First-principles data

According to hybrid DFT (HSE06), Pt at the Zn position (PtZn) in ordered inverse spinel Zn2SnO4 [P4122, tetragonal] (substitutional site 4a, coordination number 6 with O ligands, mean bond length at the site 2.13 Å) (remark: this charge state isn't settled) has a dNN(Pt–O) at q = +2 of 2.00 angstrom, an off-center distance of the Pt dopant, charge state +2 of 0.12 angstrom, a dNN(Pt–O) at q = +1 of 2.03 angstrom, an off-center distance of the Pt dopant, charge state +1 of 0.11 angstrom, a dNN(Pt–O) at q = 0 of 2.04 angstrom and an off-center distance of the Pt dopant, charge state 0 of 0.13 angstrom. At the DFT (r2SCAN) level, a substitutional Pt impurity at the Dy site in bixbyite dysprosia (on the 24d site with 6 O neighbours at a mean 2.28 Å) shows a dNN(Pt–O) at q = 0 of 2.06 angstrom, an off-center distance of the Pt dopant, charge state 0 of 0.15 angstrom, a dNN(Pt–O) at q = -1 of 2.01 angstrom, an off-center distance of the Pt dopant, charge state -1 of 0.85 angstrom, a dNN(Pt–O) at q = -3 of 2.02 angstrom and an off-center distance of the Pt dopant, charge state -3 of 1.31 angstrom.